amorphous In-Zn oxide (In:Zn = 5:1), In atom (bonded to 5 O; 3.76 Å from the defect) at interstitial H (charge -1; as a hydroxyl; nearest metals Zn at 2.5 Å, In at 2.6 Å, In at 2.6 Å, In at 2.7 Å and In at 3.1 Å); HSE06 on r²SCAN geometries (remark: such values missed their lab check, which had only other elements; a learned potential made the glass; it may ionize in a larger cell; metals trap two of the electrons, and in HSE06 such forms are almost never as stable as charge +1; includes a lasting rearrangement of the glass); quadrupole coupling C_Q of ¹¹⁵In: 230 MHz
V_O with added F near the a-Al2O3/a-SiO2 interface, 2.1 Å from interface 1 on the amorphous Al2O3 side; HSE06 hybrid DFT (remark: one site in one model; shallow levels aren't counted; includes a wider rearrangement of the stack); stable charge with the Fermi level at the VBM of amorphous Al2O3: 1 e; stable charge with the Fermi level at the CBM of amorphous Al2O3: -1 e
oxygen vacancy (V_O) in the vicinity of the HfO2/Si(001) interface, 6.5 Å into the amorphous HfO2 from interface 1, the upper (001) face of Si against HfO2, total charge +1, reaction: H in the O vacancy → the vacancy + H on a nearby anion; HISS (remark: one path at one site in one model; not checked against measurements); forward barrier: 2.61 eV; reverse barrier: 0.21 eV; reaction energy (final less initial state): 2.40 eV
the second transition state in the aqueous oxidation of the Si-Si bond of SiF3-Si(GeH3)3 (a cluster model of SiGe) by H2O2, 3 further explicit waters, etchant at 1 mol/L, multistep oxidation; at this point: 2 Si-O bonds form, Si-Si breaks, O-O breaks and H transfer; B3LYP-D4/C-PCM; Si-Si distance (bond to the leaving group): 2.449 Å; magnitude of the imaginary frequency: 476 cm-1; Si-O distance (forming bond): 2.877 Å; angle between the forming bond and the bond to the leaving group: 101 degrees
monoclinic HfO2 (P21/c), S on O's site next to Ti on Hf's site, charge -2, spin 1, on the O site with 3 Hf at a mean 2.08 Å, about C1 symmetry, nucleus: Hf with 6 O at 2.02 to 2.29 Å and 1 S at 2.51 Å, 3.46 Å from the atom with the most spin; HSE06 hybrid DFT (remark: hardly checked against measurements for such a metal; the isotropic part lacks core polarization); isotropic ¹⁷⁷Hf hyperfine coupling a: 9.48 MHz; axial ¹⁷⁷Hf hyperfine coupling b (A∥ = a + 2b): 0.25 MHz
gaseous SnMe3(SMe), name: (methanethiolato)trimethyltin; binary-encounter-Bethe (BEB) theory on G0W0 levels//ωB97X-D3(BJ) (remark: not checked against measurements); total electron-impact ionization cross section at 10 eV: 0.360 Å²; total electron-impact ionization cross section at 12 eV: 1.61 Å²; total electron-impact ionization cross section at 15 eV: 4.07 Å²; total electron-impact ionization cross section at 20 eV: 9.33 Å²; total electron-impact ionization cross section at 30 eV: 16.2 Å²; total electron-impact ionization cross section at 50 eV: 21.0 Å²
adsorbate-free (100) surface of Si0.5Ge0.5 with p(2×2)-ordered tilted dimers, C atom (in C8H13Pt; bonded to H and 2 C; C-C 1.37 to 1.42 Å) of reacted Pt(MeCp)Me3 (split into C8H13Pt (on Ge and Si) and CH3 (on Si)), adsorbed at an areal density of 0.82/nm²; r²SCAN ΔSCF on r²SCAN+rVV10 geometries (remark: not checked against measurements; one random arrangement of the alloy; other products may be lower); initial-state part of the C 1s shift (relative to C bonded to H, 2 C and Pt in gaseous Pt(MeCp)Me3, C-C 1.43 Å, C-Pt 2.33 Å): 0.81 eV
zircon-type HfSiO4, complex formed by an O vacancy defect and a F dopant on an O site, charge 0, spin 1/2, about Cs symmetry, nucleus: Hf with 6 O at 2.09 to 2.26 Å and 1 F at 2.27 Å, 3.05 Å from the atom with the most spin; r²SCAN on HSE06 geometries (remark: this charge is never the stable one); net spin on the atom (in its Voronoi cell): 0.177 electrons
non-crystalline TiSi2O6, one Ar atom, at one cell's bottleneck, in a ring of 3 Ti, 3 Si and 6 O atoms, centred 2.11 Å from the nearest atom of the undisturbed glass, closest contact Ar to O 2.64 Å; r²SCAN+rVV10 (remark: a learned potential made the glass); length of the hop over the barrier: 6.4 Å; largest net move of an atom of the glass in the hop over the barrier: 0.2 Å; barrier of that single hop from its shallower side (at coarser settings): 1.49 eV; barrier of that single hop from its deeper side (at coarser settings): 1.72 eV
SiO2/Si(001) stack compressed biaxially by 1.5%, O atom (bonded to 2 Si at 1.64 to 1.68 Å with an angle of 135°; 3.0 Å from the defect's centre; 0.4 Å into the Si from the interface) at a Si vacancy (charge -1; spin moment 1 μB; 2.1 Å into the Si from the interface) in a stack; HSE06 ΔSCF (remark: atoms' shifts narrowly missed their lab check; one small model of the interface; the mean of any spin-split line); core-level O 1s binding-energy shift (relative to the same atom without the defect): -0.75 eV
OH-terminated amorphous InGaZnO4 (6.9 OH nm⁻²), band of the Ga-O stretch of OH bonded to Ga (mixed with the Sn-O stretch of O bonded to Ga, In and Sn; Ga-O stretch of O bonded to Ga, In and Sn; 2 modes per cell) at the reacting site after the step O-SnMe3* + H2O → O-SnMe2(OH)* + CH4 (earlier: SnMe4 binds at O-H and loses Me as CH4), 1.2 nm² per periodic cell; rev-vdW-DF2 (remark: one small patch, and a learned potential made the glass; the product may have lower forms); mean length of the stretching bonds: 1.821 Å
short-circuited Nb(110)/Hf0.5Zr0.5O2(001)/Nb(110) capacitor with a polar Pca2_1 film, 8 cation planes thick, ordered alloy, bcc Nb strained to fit the film, abrupt single-domain model, polarization counted from cubic fluorite, polarized from bottom to top, with one O moved from the film's outermost layer into the electrode at the top interface, one per 79 Å², neutral cell; PBEsol with a finer k-mesh on r²SCAN+rVV10 geometries (remark: the same calculation in r2SCAN+rVV10 missed its lab check); energy to move that O into the electrode: 0.71 eV